Calculated properties

## iron monoaluminide (FeAl) (R-3m)
DFT-PBE results
net moment: 0.35 μB per atom

## MnPdAs (P31m), neutral As vacancy (next to 3 Mn and 6 Pd), 27-atom cell, from the pure elements
SCAN results
remark: doubtful: it includes the strain energy of another functional's geometry
defect formation energy: 0.72 eV

## MoRuNi (C2/m), (100) surface, 9.3 Å film
DFT-r2SCAN results
work function: 4.41 eV

## ZnInGaTe4 (I-4)
DFT-PBE results
elastic constant C33: 39.94 GPa
elastic constant C44: 19.05 GPa
highest zone-centre vibration of the computed cell: 199.0 cm⁻¹
energy of mixing from ZnIn2Te4 and ZnGa2Te4 in the I-4 structure: 2.106 meV/atom
Poisson's ratio (Hill average): 0.248
longitudinal speed of sound in a polycrystal: 2.978 km/s

## In4GaAs5(11-20) slab (R3m), 6.4 Å thick film
WC results
ionization potential: 4.92 eV

## AlGa3 (Pm-3m)
revPBE results
remark: doubtful: it includes the strain energy of another functional's geometry
energy of mixing from Al and Ga in the Fm-3m structure: 38.88 meV/atom

## Se (C2)
DFT (LDA) results
remark: doubtful: it relaxed to a cell whose proportions differ from the given one's by over 8%
bulk modulus: 39 GPa
experiment: Se (phase not stated): bulk modulus 9.1 GPa (measurement temperature between 1 and 300 K)

## Nb5Te4(001) slab (I4/m), 7.3 Å thick film
DFT (LDA) results
work function: 4.11 eV

## Al2GaP2As (P3m1), (11-20) surface, 7.8 Å film
PW91 results
calculated band gap: 1.22 eV

## ruthenia (RuO2) (P4_2/mnm), (100)-oriented surface, 4.5 Å thick film
DFT-PBEsol results
density of states within about 0.2 eV of the Fermi level: 0.898 states/eV per atom

## CoAgCu (I4mm)
PW91 results
remark: doubtful: it includes the strain energy of another functional's geometry
energy of formation: 0.36 eV per atom

## TiAsCl, free-standing 2D crystal
HSEsol results
remark: doubtful
electron affinity: 4.08 eV

## KVH3 (Pm-3m), Mo substitutional on vanadium, 1/8 substitution
DFT-PBEsol results
net spin moment of the cell: 1 μB
largest spin moment on one atom: 2.465 μB

## Hf3Co2Si3 (Cmcm)
DFT-PBEsol results
energy of formation: -0.91 eV per atom

## ZnHf2N3I (P4/mmm)
PW91 results
volume: 15.3 Å³ per atom

## ScGa3C3(11-20) slab (P-6m2), 8.6 Å thick film
DFT-r2SCAN results
surface energy: -0.17 J/m²